Calculated properties

1. cubic C (111)/Rb2CaH4 (001) interface: r2SCAN+rVV10 with HSE06 band edges hole barrier from C into Rb2CaH4 1.10 eV, electron barrier from Rb2CaH4 into C 1.98 eV
2. InSe (0001) (P63/mmc)/trigonal La2O3 (0001) interface: r2SCAN+rVV10 with HSE06 band edges hole barrier from InSe into La2O3 0.548 eV, electron barrier from La2O3 into InSe -3.60 eV
3. KMgF3 (110)/AlInP2 (100) [zincblende (110)] interface, lattice match 2: r2SCAN+rVV10 with HSE06 band edges hole barrier from KMgF3 into AlInP2 -5.93 eV, electron barrier from AlInP2 into KMgF3 1.69 eV
4. KBr (110)/RbHoSe2 (10-14) interface: r2SCAN+rVV10 with HSE06 band edges (remark: 4f levels left out) hole barrier from KBr into RbHoSe2 -1.93 eV, electron barrier from RbHoSe2 into KBr 1.02 eV
5. ZnSiN2 (010)/4H SiC (11-20) interface: r2SCAN+rVV10 with HSE06 band edges hole barrier from ZnSiN2 into SiC -1.56 eV, electron barrier from SiC into ZnSiN2 0.183 eV
6. CaSnF6 (01-12)/HfO2 (011) (Pbca) interface: r2SCAN+rVV10 with HSE06 band edges hole barrier from CaSnF6 into HfO2 -2.59 eV, electron barrier from HfO2 into CaSnF6 -0.626 eV
7. BaTe (100)/Zr3GeO8 (001) interface: r2SCAN+rVV10 with HSE06 band edges hole barrier from BaTe into Zr3GeO8 3.26 eV, electron barrier from Zr3GeO8 into BaTe -0.413 eV
8. MgTe (11-20)/TlCl (100) interface: r2SCAN+rVV10 with HSE06 band edges hole barrier from MgTe into TlCl 0.562 eV, electron barrier from TlCl into MgTe 1.41 eV
9. GaAs (110)/CuGaSe2 (110) interface: r2SCAN+rVV10 with HSE06 band edges hole barrier from GaAs into CuGaSe2 0.347 eV, electron barrier from CuGaSe2 into GaAs 0.289 eV
10. P63mc CdS(10-10) on Cmcm SnSe(010): r2SCAN+rVV10 with HSE06 band edges hole barrier from CdS into SnSe -1.64 eV, electron barrier from SnSe into CdS 0.0666 eV
11. GdAlO3 (100)/trigonal SiO2 (10-10) interface, lattice match 2: r2SCAN+rVV10 with HSE06 band edges (remark: 4f levels left out) hole barrier from GdAlO3 into SiO2 1.50 eV, electron barrier from SiO2 into GdAlO3 0.471 eV
12. LaOCl (001)/Bi2OS2 (001) interface, lattice match 2: r2SCAN+rVV10 with HSE06 band edges hole barrier from LaOCl into Bi2OS2 -2.55 eV, electron barrier from Bi2OS2 into LaOCl 2.12 eV
13. MgF2 (110)/SrZnO2 (001) interface: r2SCAN+rVV10 with HSE06 band edges hole barrier from MgF2 into SrZnO2 -3.78 eV, electron barrier from SrZnO2 into MgF2 2.00 eV
14. KBr (100)/SrZnO2 (101) interface: r2SCAN+rVV10 with HSE06 band edges hole barrier from KBr into SrZnO2 -1.05 eV, electron barrier from SrZnO2 into KBr 0.614 eV
15. Fm-3m CaF2(110) on Pnma CaTiO3(100), fit 2: r2SCAN+rVV10 with HSE06 band edges hole barrier from CaF2 into CaTiO3 -1.94 eV, electron barrier from CaTiO3 into CaF2 3.63 eV
16. GaSb (110)/RbHoSe2 (10-14) interface: r2SCAN+rVV10 with HSE06 band edges (remark: 4f levels left out) hole barrier from GaSb into RbHoSe2 1.14 eV, electron barrier from RbHoSe2 into GaSb -0.814 eV
17. RuSb2 (010)/As2SO6 (001) interface: r2SCAN+rVV10 with HSE06 band edges hole barrier from RuSb2 into As2SO6 2.47 eV, electron barrier from As2SO6 into RuSb2 -2.73 eV
18. Li2S (110)/Bi2GeO5 (100) interface: r2SCAN+rVV10 with HSE06 band edges hole barrier from Li2S into Bi2GeO5 1.39 eV, electron barrier from Bi2GeO5 into Li2S 2.18 eV
19. ZnTe (110)/LuNiSb (110) interface: r2SCAN+rVV10 with HSE06 band edges hole barrier from ZnTe into LuNiSb -1.44 eV, electron barrier from LuNiSb into ZnTe 0.252 eV
20. P-3m1 MgCl2(0001) on P21/m ZrSe3(001): r2SCAN+rVV10 with HSE06 band edges hole barrier from MgCl2 into ZrSe3 -3.23 eV, electron barrier from ZrSe3 into MgCl2 2.83 eV
21. BaF2 (111)/cubic ZrO2 (111) interface: r2SCAN+rVV10 with HSE06 band edges hole barrier from BaF2 into ZrO2 -2.52 eV, electron barrier from ZrO2 into BaF2 1.32 eV
22. I4/mmm Ba2ZrO4(110) on Pmc21 AlGaN2(100) [wurtzite (11-20)]: r2SCAN+rVV10 with HSE06 band edges hole barrier from Ba2ZrO4 into AlGaN2 -0.776 eV, electron barrier from AlGaN2 into Ba2ZrO4 -0.555 eV
23. In4Se3 (010)/CsGeI3 (11-20) interface: r2SCAN+rVV10 with HSE06 band edges hole barrier from In4Se3 into CsGeI3 0.645 eV, electron barrier from CsGeI3 into In4Se3 0.200 eV
24. Fm-3m LiBr(100) on I-42d CdSnP2(100): r2SCAN+rVV10 with HSE06 band edges hole barrier from LiBr into CdSnP2 -2.26 eV, electron barrier from CdSnP2 into LiBr 2.68 eV
25. La2Hf2O7 (110)/La2Zr2O7 (110) interface: r2SCAN+rVV10 with HSE06 band edges hole barrier from La2Hf2O7 into La2Zr2O7 0.102 eV, electron barrier from La2Zr2O7 into La2Hf2O7 0.459 eV
26. ferroelectric orthorhombic HfO2 (100)/ZnGa2S4 (100) interface: r2SCAN+rVV10 with HSE06 band edges hole barrier from HfO2 into ZnGa2S4 -1.83 eV, electron barrier from ZnGa2S4 into HfO2 0.641 eV
27. Fm-3m SrTe(100) on I-43d Bi4Ge3O12(100): r2SCAN+rVV10 with HSE06 band edges hole barrier from SrTe into Bi4Ge3O12 2.62 eV, electron barrier from Bi4Ge3O12 into SrTe 0.233 eV
28. BaSiO3 (001)/hexagonal MoTe2 (0001) interface: r2SCAN+rVV10 with HSE06 band edges hole barrier from BaSiO3 into MoTe2 -1.42 eV, electron barrier from MoTe2 into BaSiO3 3.83 eV
29. Fm-3m BaF2(110) on Fm-3m K2S(110), fit 2: r2SCAN+rVV10 with HSE06 band edges hole barrier from BaF2 into K2S -4.60 eV, electron barrier from K2S into BaF2 0.882 eV
30. YCrO3 (100)/SiC (110) (F-43m) interface: r2SCAN+rVV10 with HSE06 band edges hole barrier from YCrO3 into SiC -1.75 eV, electron barrier from SiC into YCrO3 0.455 eV
31. InBr (111)/CsS (011) interface: r2SCAN+rVV10 with HSE06 band edges hole barrier from InBr into CsS 0.231 eV, electron barrier from CsS into InBr -1.17 eV
32. MgH2 (101)/CaAl4O7 (100) interface: r2SCAN+rVV10 with HSE06 band edges hole barrier from MgH2 into CaAl4O7 0.976 eV, electron barrier from CaAl4O7 into MgH2 -0.0233 eV